Calculated properties

Ti6SeO5 (space group P-62m), biaxially strained by -2% in the (10-10) plane | hybrid DFT (HSE06) | theoretical band gap: 0.00 eV
Ni2GaGe (nickel gallium germanide) (space group P6_3/mmc) | DFT (r2SCAN) | formation energy: -0.23 eV per atom
Gd3GaO (gadolinium gallium oxide) (space group Pm-3m), -3.6% axial strain in the [001] direction | DFT (r2SCAN) (remark: not the ground state) | net magnetic moment: 4.44 μB per atom
Sc-Ag compound Sc2Ag3 (space group I4/mmm) | mBEEF | density of states within about 0.2 eV of the Fermi level: 0.595 states/eV per atom
Cd3HgS2Te2 (space group P3m1) | DFT (r2SCAN) | lowest optical phonon at the zone centre (negative if imaginary): 17.35 cm⁻¹
SbTlF6 (space group R-3) | hybrid DFT (HSE06) | bulk modulus: 4 GPa
pyrochlore Lu2Ti2O7 (space group Fd-3m), +1% biaxial strain in the (001) plane | hybrid DFT (HSE06) | theoretical smallest direct gap: 4.239 eV
HgSnS2 (space group R-3m) | DFT (PBEsol) (remark: without LO-TO splitting) | highest zone-center phonon frequency: 219 cm⁻¹
Ta2NbW3C4 (tantalum niobium tungsten carbide) (space group Pm) | PET-MAD-S 1.6 (machine-learned potential) | transverse speed of sound in a polycrystal: 3.110 km/s | elastic Debye temperature: 449.3 K
Ca2GaSn (space group P4/mmm) | hybrid DFT (HSE06) | bulk modulus: 38 GPa
Rb2HgSe2 (rubidium mercury selenide) (space group I4/mmm) | SOGGA11 (remark: doubtful) | hole mass (harmonic mean over directions): 1.521 m_e
VAs2 (vanadium arsenide) (space group C2/m) | DFT (PBEsol) | volume: 15.6 Å³ per atom